Computed values

NFCl → NF + Cl (gas phase)
functional: B2GP-PLYP-D3(BJ)//ωB97X-D3(BJ)
remark: not checked against measurements
D_0: 1.86 eV

gas-phase dissociation Ru(MeCp)(dmpd) → Ru(MeCp) + dmpd, dmpd: 2,4-dimethylpentadienyl
functional: r2SCAN-D4//ωB97X-D3(BJ)
remark: not checked against measurements
D_0: 5.08 eV

Fe(CO)3(NH3) → Fe(CO)3 + NH3 (gas phase)
functional: ωB97M-V//ωB97X-D3(BJ)
remark: not checked against measurements
D_0: 1.20 eV

Ni(CO)3(PF3) → Ni(CO)3 + PF3 (gas phase)
functional: PBE0-D3(BJ)//ωB97X-D3(BJ)
remark: not checked against measurements
D_0: 1.15 eV

gas-phase dissociation AlMe(nPr) → Al(nPr) + CH3
functional: r2SCAN-D4//ωB97X-D3(BJ)
remark: not checked against measurements
D_0: 2.05 eV

Pt(C2H4)(CO)2 → Pt(C2H4)(CO) + CO (gas phase)
functional: ωB97M-V//ωB97X-D3(BJ)
remark: not checked against measurements
D_0: 1.33 eV

gas-phase dissociation AlMe2(OCH2CF3) → AlMe(OCH2CF3) + CH3
functional: r2SCAN-D4//ωB97X-D3(BJ)
remark: not checked against measurements
D_0: 3.28 eV

gas-phase dissociation B(OMe) → B + OCH3
functional: ωB97M-V//ωB97X-D3(BJ)
remark: not checked against measurements
D_0: 6.31 eV

CoCl(CO) → CoCl + CO (gas phase)
functional: PBE0-D3(BJ)//ωB97X-D3(BJ)
remark: not checked against measurements
D_0: 1.95 eV

gas-phase dissociation AlCl(OEt) → AlCl + OEt
functional: CCSD(T)//ωB97X-D3(BJ)
remark: not checked against measurements; a structure keeps a stray imaginary mode
D_0: 2.84 eV

gas-phase dissociation Ta(tBu)F4 → TaF4 + tBu
functional: ωB97M-V//ωB97X-D3(BJ)
remark: not checked against measurements
D_0: 2.63 eV

gas-phase dissociation AsH2(OtBu) → AsH2 + OtBu
functional: PBE0-D3(BJ)//ωB97X-D3(BJ)
remark: not checked against measurements
D_0: 2.67 eV

homolytic cleavage of the Ir–Br bond in gaseous IrBr
functional: r2SCAN-D4//ωB97X-D3(BJ)
remark: not checked against measurements; includes a large, rough spin-orbit shift
D_0: 3.24 eV

the gas-phase dissociation WSF3 → WF3 + S
functional: B2GP-PLYP-D3(BJ)//ωB97X-D3(BJ)
remark: not checked against measurements; a ground state's spin is unsure
D_0: 5.12 eV

gas-phase dissociation Si(OMe)2 → Si(OMe) + OCH3
functional: ωB97M-V//ωB97X-D3(BJ)
remark: not checked against measurements
D_0: 4.81 eV

P(O)H → PH + O (gas phase)
functional: r2SCAN-D4//ωB97X-D3(BJ)
remark: not checked against measurements
D_0: 5.67 eV

the gas-phase dissociation Si(O)HMe → Si(O)H + CH3
functional: ωB97M-V//ωB97X-D3(BJ)
remark: not checked against measurements
D_0: 3.63 eV

gas-phase dissociation AlCl(NHtBu) → Al(NHtBu) + Cl
functional: B2GP-PLYP-D3(BJ)//ωB97X-D3(BJ)
remark: not checked against measurements
D_0: 3.35 eV

gas-phase dissociation PMe2(NHMe) → PMe(NHMe) + CH3
functional: r2SCAN-D4//ωB97X-D3(BJ)
remark: not checked against measurements
D_0: 2.64 eV

dissociation of gaseous Sb(SH) into Sb and SH
functional: ωB97M-V//ωB97X-D3(BJ)
remark: not checked against measurements
D_0: 2.39 eV

gas-phase dissociation SnMe3(dmae) → SnMe3 + dmae, dmae: 2-dimethylaminoethoxo
functional: PBE0-D3(BJ)//ωB97X-D3(BJ)
remark: not checked against measurements
D_0: 3.33 eV

homolytic cleavage of the Ga–I bond in gaseous GaI
functional: PBE0-D3(BJ)//ωB97X-D3(BJ)
remark: not checked against measurements
D_0: 3.49 eV

gas-phase dissociation Ta(NtBu)Cl → TaCl + NtBu
functional: PBE0-D3(BJ)//ωB97X-D3(BJ)
remark: not checked against measurements; includes a large, rough spin-orbit shift; a ground state's spin is unsure
D_0: 5.97 eV

AuBr3 → AuBr2 + Br (gas phase)
functional: r2SCAN-D4//ωB97X-D3(BJ)
remark: not checked against measurements; includes a large, rough spin-orbit shift
D_0: 0.96 eV

W(CO)2(NH3) → W(CO)2 + NH3 (gas phase)
functional: PBE0-D3(BJ)//ωB97X-D3(BJ)
remark: not checked against measurements
D_0: 1.49 eV

La(SiH3)Cl2 → La(SiH3)Cl + Cl (gas phase)
functional: r2SCAN-D4//ωB97X-D3(BJ)
remark: not checked against measurements
D_0: 5.26 eV

the gas-phase dissociation HfF4 → HfF3 + F
functional: B2GP-PLYP-D3(BJ)//ωB97X-D3(BJ)
remark: not checked against measurements
D_0: 6.92 eV

the gas-phase dissociation NiCl2(C2H4) → NiCl2 + C2H4
functional: CCSD(T)//ωB97X-D3(BJ)
remark: not checked against measurements
D_0: 0.64 eV

SeF3 → SeF2 + F (gas phase)
functional: r2SCAN-D4//ωB97X-D3(BJ)
remark: not checked against measurements
D_0: 3.01 eV

GeF(OH)3 → Ge(OH)3 + F (gas phase)
functional: B2GP-PLYP-D3(BJ)//ωB97X-D3(BJ)
remark: not checked against measurements
D_0: 5.48 eV

AlH(NCO) → Al(NCO) + H (gas phase)
functional: CCSD(T)//ωB97X-D3(BJ)
remark: not checked against measurements
D_0: 1.55 eV

SiBr4 → SiBr3 + Br (gas phase)
functional: ωB97M-V//ωB97X-D3(BJ)
remark: not checked against measurements
D_0: 3.75 eV